Computed values

RPBE//rev-vdW-DF2 predicts that CC(O)CCO* → CC(C)O* + CO* on Ir(100) has an activation barrier from the adsorbed reactant of 0.42 eV.
RPBE//rev-vdW-DF2 gives (CH3)3CNH2* → CH3C(CH2)(CH3)NH2* + H* on Rh(111) precovered with 3.0 PF3/nm² (1.01 nm² surface supercell) an activation barrier from the adsorbed reactant of 1.30 eV and an energy of the transition state less that on the clean surface, both relative to the gas of 0.43 eV.
RPBE//rev-vdW-DF2 predicts that the reaction AlCl3* → AlCl2* + Cl* on Al/Cu-terminated η2-CuAl(001) (axes b < c < a) has an activation barrier from the adsorbed reactant of 0.75 eV and an energy of the transition state relative to the gas-phase reactant of -0.66 eV.
r2SCAN+rVV10//rev-vdW-DF2 gives the NiSi(010) surface step SiCl2I2(ad) → SiClI2(ad) + Cl(ad) (Ni/Si-terminated, cell edges b < a < c) (remark: the same calculation in rev-vdW-DF2 missed its lab check; the path may rise further; only an estimate, as no saddle converged) an activation barrier from the adsorbed reactant of 0.20 eV and an energy of the transition state relative to the gas-phase reactant of -0.71 eV.